{"compound": "hexagonal Al1 Cu1 Pd1 Zr1", "space_group": "P6_3mc, No. 186", "method": "r2SCAN", "unscreened intraband plasma energy [eV]": 3.42, "lowest bare plasma energy over all polarisations [eV]": 2.54, "lowest bulk plasmon energy [eV]": 14.01, "solar absorptance at zero transmittance [%]": 49, "visible light transmittance of a 10 nm film [%]": 24, "width of the hyperbolic region [eV]": 0.00}